Computed values

We ran HISS on Si substituting for C close to the interface between SiO2 and 4H-SiC(1-100) (0.2 Å into the amorphous SiO2 from interface 2, at a site bonded to 1 O + 3 Si, Fermi level at the VBM of 4H-SiC, against Si and graphite) (remark: one site in one model; not checked against measurements) and found that its formation energy, charge state +2 is -0.96 eV, its formation energy, charge state 0 is 0.12 eV, its formation energy, charge state -1 is 4.19 eV and its formation energy, charge state -2 is 8.71 eV.
We ran DD-PBE0 on HSE06 geometries on interstitial Mo in wurtzite GaN (charge +1, spin 1/2, about C3v symmetry, nucleus: N with 4 Ga at 1.92 to 2.20 Å and 1 Mo at 2.25 Å, 2.25 Å from the atom with the most spin, mean of 3 alike) and found that its isotropic ¹⁴N hfcc is 1.14 MHz, its dipolar hyperfine coupling T of ¹⁴N (A∥ = A_iso + 2T) is 2.22 MHz, its quadrupolar coupling constant CQ for nitrogen-14 is 0.70 MHz and its atomic spin population (Voronoi partitioning) is 0.047 electrons.
We ran r²SCAN on HSE06 geometries on a substitutional Se dopant adjacent to interstitial Cl in diamond cubic Si (space group Fd-3m) (charge 0, spin 1/2, about Cs symmetry, nucleus: Si with 4 Si at 2.36 to 2.37 Å, 5.84 Å from the atom with the most spin, mean of 2 alike) (remark: probably depends on the cell's size; sensitive to the k-mesh; the isotropic part lacks core polarization) and found that its A_iso(²⁹Si) is -20.1 MHz and its anisotropic ²⁹Si hyperfine constant b (A∥ = a + 2b) is -0.22 MHz.
We ran r²SCAN-D4//ωB97X-D3(BJ) on the product complex of the gas-phase ligand exchange Hf(N(CH3)2)4 + SiH(CH3)3 → HfH(N(CH3)2)3 + Si(CH3)3(N(CH3)2) (singlet) (remark: not checked against measurements) and found that its 298 K enthalpy referenced to the isolated reactants is 5.5 kJ mol⁻¹.
When missing oxygen atom in amorphous Al-Sn-Zn oxide with Al, Sn and Zn in the atomic ratio 1:2:4 (mean over sites) is calculated with HSE06 (relaxed in HSE06) (remark: a learned potential made the glass; not checked against measurements; the RPA puts such levels lower in energy), the (+2/0) transition level below the conduction band is 0.33 eV, the trap depth below EC of the (+2/0) level, after any downhill migration hop in each charge state is 0.20 eV and the +2/0 charge transition level below the conduction-band edge, without any site change between charge states is 0.40 eV.
We ran TASK on r²SCAN geometries on heavily Cd-doped InAlP2 (P-4m2) with 6.25% substitution on the Al sublattice (6.8×10²⁰ cm⁻³) (ordered alloy, periodic array of neutral dopants, at the undoped r2SCAN lattice, no spin-orbit coupling) (remark: the same calculation in HSE06 missed its lab check) and found that its hole optical mass from rigid-band filling of the pure host to the same carrier concentration is 0.646 m0 and its unscreened free-carrier plasma energy from rigid emptying of the undoped host's valence bands to the same hole concentration is 1.21 eV.
When a C-for-O substitution adjacent to a Si-for-Al substitution in α-Al2O3 (charge 0, C1 symmetry, atom: the defect's Si, with 1 C and 5 O as neighbours) is calculated with DFT-r2SCAN, the single-atom spring constant k_max along the stiffest direction with all other atoms clamped is 37.3 eV/Å², the middle eigenvalue of the on-site force-constant matrix with all other atoms held fixed is 22.1 eV/Å² and the smallest eigenvalue of the on-site force-constant matrix with all other atoms held fixed is 18.6 eV/Å².
When In in place of one Ti atom 5.1 Å below the Si/Ti-terminated TiSi(210) surface (axes b < c < a) is calculated with RPBE on rescaled rev-vdW-DF2 geometries (remark: the same calculation in rev-vdW-DF2 missed its lab check on pure metals), the ΔE for host + InH3(g) → host with In in place of one Ti + 3/2 H2(g) + Ti(s) is 2.31 eV.
We ran ωB97X-D3(BJ) on the initial complex formed between Ga(C2H5)(CH3O)2 and CH3OH in the gas phase before protolytic cleavage to Ga(CH3O)3 and C2H6 (singlet) and found that its d(H–C) for the bond formed by the reaction is 3.69 Å and its MBO of the H–C bond that forms in the reaction is 0.00.
When Ni migration by the vacancy mechanism in HfC (space group Fm-3m) (on Hf's site, paired with a vacancy of Hf) is calculated with RPBE on r²SCAN geometries (remark: not checked against measurements; a lower path may be missing; activation energies built on it missed their lab check), the barrier to long-range 3D migration is 4.61 eV and the highest saddle-point energy for solute jumps, relative to the most stable solute–vacancy pair is 3.20 eV.
When the removal of one surface atom as SiCl(g) on initially bare 4H-SiC(11-20) after adsorption of 3.7 Cl per nm² (1.07 nm² cell) is calculated with rev-vdW-DF2//r²SCAN+rVV10 (remark: not checked against measurements; an upper bound), the ΔE_rem (minimum over sites found, any ligands supplied by the surface) is 4.61 eV.
When a vanadium-for-Ga substitution in monoclinic Ga2O3 (octahedral Ga site, charge +2, no free-carrier scattering, 1e20 defects/cm³) is calculated with r²SCAN + T-matrix and Boltzmann transport (remark: this method missed its lab check on dopants that give free carriers; the defect's scattering is probably a little low; the change in the bonds probably reaches beyond the atoms calculated), the mean defect scattering rate of 1.5 THz phonons is 4.7 ns⁻¹, the mean defect scattering rate of 2 THz phonons is 20 ns⁻¹, the mean defect scattering rate of 3 THz phonons is 100 ns⁻¹, the mean defect scattering rate of 4 THz phonons is 83 ns⁻¹ and the mean defect scattering rate of 6 THz phonons is 73 ns⁻¹.
When polar orthorhombic Hf0.5Zr0.5O2 (space group 29) with cation-site Sr at 3.12% and compensating O vacancies on 1.56% of the O sublattice (clamped to the polar phase's (001) plane at +1% biaxial strain, in its own lowest orientation, one quasi-random Zr16Hf15SrO63 cell) is calculated with r²SCAN+rVV10, the Sr effective coordination number is 6.3, the average first-shell bond length of Sr is 2.446 Å, the Hf effective coordination number is 6.6, the average first-shell bond length of Hf is 2.131 Å, the Zr effective coordination number is 6.6 and the average first-shell bond length of Zr is 2.146 Å.
We ran r²SCAN+rVV10 on the reaction La-O + CH3OH → La-OCH3 + H-O of one molecule with one La-O bond in a-LaAlO3 (at one 2.68 Å bond picked as typical, with the attacked La bonded to 6 O, and the leaving O to 1 Al and 3 La at angles of 92°, 100° and 141° to the bond) (remark: a learned potential made the glass; other bonds change too) and found that its zero-point vibrational energy correction for the pre-reactive complex with respect to the separated molecule and glass is 0.16 eV.
When a Pca2_1 Hf0.5Zr0.5O2(001) ferroelectric capacitor with Si-terminated CoSi2(001) electrodes under short-circuit boundary conditions (8 cation planes thick, ordered alloy, fluorite-type CoSi2 strained to fit the film, abrupt single-domain model, polarization counted from cubic fluorite, with 1 O removed for each outermost cation at its top interface, at the top electrode) is calculated with r²SCAN+rVV10 (remark: this method missed its lab check; the electrode is strained by up to 5.1%; electrons in the film probably pin an interface's barrier; includes any change in the interface's bonding), the electron barrier change ΔΦn upon polarization switching (away from the electrode minus toward it) is 1.08 eV.
We ran r²SCAN+rVV10 on the reaction Sn-O + HF → Sn-F + H-O of one molecule with one Sn-O bond in a-ZnSnO3 (at one 2.08 Å bond picked as typical, with the attacked Sn bonded to 6 O, and the leaving O to 2 Zn and 2 Sn at angles of 100°, 102° and 129° to the bond, before the molecule comes) (remark: a learned potential made the glass) and found that its QTAIM charge of the attacked Sn center is 2.52 e and its net Bader charge on the departing O is -1.29 e.